DFT results

| Formula | Theory | Remark | Er spin magnetic moment ms [μB] | expt. |
|---|---|---|---|---|
| hcp Er | B3LYP | 4f moments left out | 0.35 | ordered moment 9 μB (hcp, for Er, neutron diffraction) |